First-principles data

Compound	Space group	System	Theory	Calculated band gap [eV]
ordered Sc0.5Ga0.5N	P3m1	+1.5% biaxial strain in the (0001) plane	PBEsol	1.87